r²SCAN predicts that B2 Li3 Mg2 Sc2 (P-6m2, #187) has a shear modulus of 25 GPa and a Young's modulus of elasticity of 63 GPa.
GGA-PBE gives Fe3Si (Pm-3m) a ΔHf of -0.26 eV/atom. When Fe3Si (Fm-3m) is measured, the formation enthalpy is -93.8 kJ/mol, or -0.243 eV/atom (298 K).
r2SCAN+rVV10 predicts that Fe1 Ga1 Mn1 Se4 (I-4, #82) has a largest atom-resolved magnetic moment of 4.08 μB, a magnetization of 0.00 T and a min(E_non-FM) − EFM of -249 meV per magnetic atom.
the Bethe-Salpeter equation (on r2SCAN's bands) gives B2O3 (P32) a Bethe-Salpeter binding energy Eb of the first singlet exciton of 1.101 eV, an E(first bright exciton) − E(S1) of 11 meV, an E(first non-dark singlet) − E(S1) of 0.000 meV, a total oscillator strength density of the lowest-lying bright exciton of 0.92 per nm³, a f_osc (first bright exciton, optimal polarization) of 1.4 per nm³ and an exciton singlet–triplet splitting of 211.6 meV.
r²SCAN gives wurtz-kesterite Cu2ZnSiS4 a bulk elastic modulus of 86 GPa.
r2SCAN+rVV10 gives CaAgUCl6 (P-6) a ΔHf of -2.13 eV/atom.
GGA-PBE gives Nb1 Rb3 Se4 (P-421c, #114) a ΔHf of -1.12 eV/atom.
r2SCAN+rVV10 predicts that TlNb2O4N (P21/m) has a net spin moment of 0.00 μ_B/atom.
r2SCAN+rVV10 predicts that SnBr2 (Pnnm) has a density ρ of 4.47 g/cm3, a signed distance to the hull of all other phases (positive above) of 55 meV per atom and a crystal binding energy relative to isolated atoms of 2.92 eV/atom. Measurements on SnBr2 (Pnma) find a density of 4.923 g/cm³ and a cohesive energy of 2.71 eV per atom (heats of formation).
GGA-PBE gives Bi1 Se3 Ta1 (Pma2, #28) a computed VBM–CBM gap of 0.00 eV.
r²SCAN gives Mn1 Ni2 S3 (P63/mcm, #193) a largest atom-resolved magnetic moment of 4.10 μB, a magnetization of 0.00 T and a min(E_non-FM) − EFM of -131.9 meV per magnetic atom.
r²SCAN gives Al1 Ir2 Si1 U1 (P4/nmm, #129) a density ρ of 13.06 g/cm3, a crystal binding energy relative to isolated atoms of 6.53 eV/atom and a total density of states (TDOS) at EF of 0.681 per eV per atom.
HSE gives F12 Mg3 Ni2 (R3, #146) a HSE06 band gap of 2.50 eV.
the learned potential PET-OMATPES, at its own relaxed structure and not DFT's gives WFeB3 (P63mc) a V0 (MLIP-relaxed structure) of 9.07 Å^3/atom, a MLFF-predicted E_form after MLFF relaxation of -0.082 eV/atom and a formation energy with respect to competing phases, with relaxations and energies from the same ML interatomic potential of 230 meV per atom.
r²SCAN gives K1 S4 Ti2 Tl1 (R-3m, #166) a mean atomic volume of 21.2 Å^3/atom.
r2SCAN+U gives F4 Mn1 (I4/mmm, #139) a largest atom-resolved magnetic moment of 2.32 μB, a magnetization of 0.00 T and a min(E_non-FM) − EFM of -19.7 meV per magnetic atom.